Computed values

According to RPBE, a single Ni adatom on Ni(111) under 3% of biaxial tension (remark: the same calculation in r2SCAN+rVV10 missed its lab check on metal adatoms) has an adsorption energy from the free atom (negative if bound) of -3.117 eV.
According to DFT-r2SCAN, an O atom (bonded to 2 Ga and 2 Zn; 3.29 Å from the defect) at interstitial H (charge +1; as a hydroxyl; nearest metals Zn at 2.5 Å, Zn at 2.5 Å, Zn at 2.5 Å, Zn at 2.8 Å and Zn at 2.8 Å) in amorphous GaZnO_x (Ga/Zn = 1/2) (remark: such values missed their lab check; a learned potential made the glass) has a quadrupole coupling C_Q of ¹⁷O of 2.19 MHz and a field-gradient asymmetry η of 0.39.
At the ωB97M-V//ωB97X-D3(BJ) level, the reactant complex of the gas-phase oxidative addition Rh(Me-amd)(CO)2 + N2H4 → Rh(Me-amd)(NH2)2(CO)2 (singlet; Me-amd: N,N'-dimethylacetamidinate) (remark: not checked against measurements) shows an enthalpy at 298 K relative to the separated reactants of -23.1 kJ/mol.
At the harmonic transition-state theory on rev-vdW-DF2 level, the reaction IrCp(CO)2* → Ir(cyclo[CCHCHCHCH])(CO)2* + H* on Ir(111) precovered with 3.7 NH per nm² (lateral cell area: 1.61 nm²) (remark: this method missed its lab check on clean surfaces' barriers; the layer has a lower arrangement that the search missed; the layer rearranges into a higher form than its reference, and a lower one may exist; the search may have missed a lower arrangement of the layer; may be too fast, as any rise to the separated fragments isn't counted) shows a log10 of the reaction probability per collision from the gas (300 °C, if the layer doesn't block it) of 0.0.
According to r2SCAN+rVV10, the reaction PH3(g) + Cl* → PH2* + HCl(g) (exchange with a surface group; the molecule's H atom bonds to the surface group's Cl atom, and the rest of the molecule stays on the surface) at a surface In atom at the trench's edge on otherwise clean InAs(001)-β2(2×4) (a neighbouring As bears H, 2.96 nm² cell) (remark: the saddle may be that of another motion) has a zero-point correction to the activation barrier (from the adsorbed state) of -0.08 eV and a zero-point correction to the transition-state energy (relative to the separated reactants) of -0.01 eV.
According to DFT-HSE06, Sn on Si's site near the interface of SiO2 on Si0.75Ge0.25(001) strained to Si (interface 1, depth 1.1 Å into a-SiO2, 4 oxygen neighbors) (remark: one site in one model; one charge is only metastable; this method missed its lab check; includes rebonding) has a vertical level above valence band of Si0.75Ge0.25 (charge -1 to 0) of -0.17 eV, a relaxation energy after the vertical transition (charge -1 to 0) of 2.02 eV and a mass-weighted displacement ΔQ between the charge states (0/-1) of 14.2 amu^½ Å.
At the DFT-r2SCAN level, a Ga atom (bonded to 4 O; to 5 O without the defect; 2.18 Å from the defect) at an O vacancy (charge +2; the missing O was bonded to 2 Ga and 1 Zn; nearest metals Zn at 1.7 Å, Ga at 2.2 Å, Ga at 2.6 Å, Ga at 3.1 Å and Zn at 3.1 Å) in amorphous GaZnO_x (Ga/Zn = 2/1) (remark: not checked against measurements; a learned potential made the glass; includes a lasting rearrangement of the glass; without the cell's charged background, about 0.2 eV higher per unit of positive charge; with the core hole its sign may differ) shows an initial-state Ga 1s binding-energy shift (relative to its element's mean in the defect-free film) of -0.20 eV and an initial-state Ga 1s binding-energy shift (relative to the same atom without the defect) of 0.04 eV.
According to RPBE on rescaled rev-vdW-DF2 geometries, outward diffusion of B at the Cu(110) surface (1.8 B atoms/nm², from its most stable site up to 2.15 Å deep to that on the surface) (remark: not checked against measurements; a host atom moved far off its site; the saddle leads to a state with a displaced host atom) has an overall barrier (without zero-point energy) of 0.25 eV.